Computed values

Within r²SCAN, B 1s in h-BN (reference: ZrB2, in space group 191) is found to have a binding energy relative to the valence band maximum of 188.29 eV, a chemical shift of the core level of 0.39 eV, an initial-state shift of -1.86 eV and a relaxation contribution to the binding energy shift of 2.25 eV.
Ag 3d5/2 in Ag3AsS4 [Pmn21] was studied in HSE06, where its binding energy relative to the valence band maximum equals 364.96 eV.
Within HSE06, the O 1s core level of Ba5Ru2O10 [P63/mmc] is found to have a binding energy relative to the valence band maximum of 526.82 eV.
Ge 3d in K2NiF4-type Ca2GeO4 [I4/mmm] (reference: germanium, in space group 227) was studied in r²SCAN, where its binding energy relative to the valence band maximum equals 28.87 eV, its chemical shift of the core level equals -0.49 eV, its initial-state shift equals -1.39 eV and its relaxation contribution to the binding energy shift equals 0.90 eV.
Zn 2p in ordered Mg0.125Zn0.875O [Cm] (reference: zinc, in space group 194) was studied in r²SCAN, where its binding energy relative to the valence band maximum equals 1019.85 eV, its chemical shift of the core level equals -1.95 eV, its initial-state shift equals -4.04 eV and its relaxation contribution to the binding energy shift equals 2.09 eV.
Within HSE06, Cu 2p3/2 in Cu2MgO4 (copper magnesium oxide) [I41/a] is found to have a binding energy relative to the valence band maximum of 930.59 eV.
Ge 3d in Li2SrGeS4 [I-42m] (reference: germanium, in space group 227) was studied in r²SCAN, where its binding energy relative to the valence band maximum equals 29.55 eV, its chemical shift of the core level equals 0.19 eV, its initial-state shift equals -0.46 eV and its relaxation contribution to the binding energy shift equals 0.66 eV.
The O 1s core level of ZrVO4 [P2/c] was studied in r²SCAN+U, where its binding energy relative to the valence band maximum equals 529.15 eV.
Ti 2p3/2 in ordered BaZr0.75Ti0.25O3 [I4mm] was studied in HSE06, where its binding energy relative to the valence band maximum equals 455.58 eV.
S 2p in rhombohedral WS2 (reference: 2H-TaS2, in space group 194) was studied in r²SCAN, where its binding energy relative to the valence band maximum equals 162.10 eV, its chemical shift of the core level equals 1.29 eV, its initial-state shift equals 0.96 eV and its relaxation contribution to the binding energy shift equals 0.33 eV.
Mg 2p in α-Mg2C3 (reference: magnesium, in space group 194) was studied in r²SCAN, where its binding energy relative to the valence band maximum equals 49.68 eV, its chemical shift of the core level equals 0.18 eV, its initial-state shift equals -1.22 eV and its relaxation contribution to the binding energy shift equals 1.41 eV.
Within r²SCAN, O 1s in monoclinic Dy2O3 (reference: IrO2, in space group 136) is found to have a binding energy relative to the valence band maximum of 527.56 eV, a chemical shift of the core level of -2.44 eV, an initial-state shift of -4.06 eV and a relaxation contribution to the binding energy shift of 1.62 eV.
Sc 2p3/2 in cubic Sc2O3 was studied in HSE06, where its binding energy relative to the valence band maximum equals 397.65 eV.
Mg 2p3/2 in ordered Mg0.5Zn0.5SiP2 [I-4] was studied in HSE06, where its binding energy relative to the valence band maximum equals 48.65 eV.
Ta 4f in SrTa4O11 (strontium tantalum oxide) [P6322] (reference: tantalum, in space group 229) was studied in r²SCAN, where its binding energy relative to the valence band maximum equals 23.52 eV, its chemical shift of the core level equals 1.92 eV, its initial-state shift equals 0.17 eV and its relaxation contribution to the binding energy shift equals 1.75 eV.
Within r²SCAN, the S 2p core level of beta-GaS [P63/mmc] (reference: 2H-TaS2, in space group 194) is found to have a binding energy relative to the valence band maximum of 161.79 eV, a chemical shift of the core level of 0.98 eV, an initial-state shift of 0.35 eV and a relaxation contribution to the binding energy shift of 0.63 eV.
Within HSE06, the La 3d5/2 core level of La3NbO7 [Cmcm] is found to have a binding energy relative to the valence band maximum of 826.81 eV.
Within r²SCAN, Cs 3d in CsCrCl3 (cesium chromium chloride) [C2/c] (reference: caesium, in space group 229) is found to have a binding energy relative to the valence band maximum of 725.29 eV, a chemical shift of the core level of -1.31 eV, an initial-state shift of -2.75 eV and a relaxation contribution to the binding energy shift of 1.44 eV.
The B 1s core level of Mg3BN3 [P4/mmm] (reference: ZrB2, in space group 191) was studied in r²SCAN, where its binding energy relative to the valence band maximum equals 190.12 eV, its chemical shift of the core level equals 2.22 eV, its initial-state shift equals 0.39 eV and its relaxation contribution to the binding energy shift equals 1.83 eV.
Within r²SCAN, Ta 4f in Ca2Ta2O7 (calcium tantalum oxide) [Fd-3m] (reference: tantalum, in space group 229) is found to have a binding energy relative to the valence band maximum of 24.86 eV, a chemical shift of the core level of 3.26 eV, an initial-state shift of 1.44 eV and a relaxation contribution to the binding energy shift of 1.82 eV.
Within HSE06, V 2p3/2 in ZnV2O4 (zinc vanadium oxide) [I41/a] is found to have a binding energy relative to the valence band maximum of 511.08 eV.
Sr 3d5/2 in SrGa4O7 (strontium gallium oxide) [C2/c] was studied in HSE06, where its binding energy relative to the valence band maximum equals 129.45 eV.
Within r²SCAN, O 1s in inverse perovskite Ba3GeO [Pnma] (reference: IrO2, in space group 136) is found to have a binding energy relative to the valence band maximum of 529.25 eV, a chemical shift of the core level of -0.75 eV, an initial-state shift of -1.44 eV and a relaxation contribution to the binding energy shift of 0.70 eV.
Within HSE06, Bi 4f7/2 in Bi2GeTe4 [R-3m] is found to have a binding energy relative to the valence band maximum of 156.16 eV.
O 1s in ordered LiTa0.125Nb0.875O3 [R3] was studied in HSE06, where its binding energy relative to the valence band maximum equals 526.11 eV.
Within HSE06, Ba 3d5/2 in rock-salt BaO is found to have a binding energy relative to the valence band maximum of 773.63 eV.
Within r²SCAN, S 2p in Ag3TaS4 (silver tantalum sulfide) [P-43m] (reference: 2H-TaS2, in space group 194) is found to have a binding energy relative to the valence band maximum of 161.55 eV, a chemical shift of the core level of 0.74 eV, an initial-state shift of 0.13 eV and a relaxation contribution to the binding energy shift of 0.61 eV.
Within HSE06, C 1s in B4C [Cm] is found to have a binding energy relative to the valence band maximum of 281.72 eV.
The Cu 2p3/2 core level of CuAu-ordered CuInS2 [P-4m2] was studied in HSE06, where its binding energy relative to the valence band maximum equals 929.40 eV.
Te 3d5/2 in Ca4AsNTe [Cmcm] was studied in HSE06, where its binding energy relative to the valence band maximum equals 569.83 eV.
The Cs 3d5/2 core level of CsH2PO2 [Pnma] was studied in HSE06, where its binding energy relative to the valence band maximum equals 717.90 eV.
Within HSE06, Ag 3d5/2 in AgHg2AlSe4 (silver mercury aluminum selenide) [I-42m] is found to have a binding energy relative to the valence band maximum of 364.89 eV.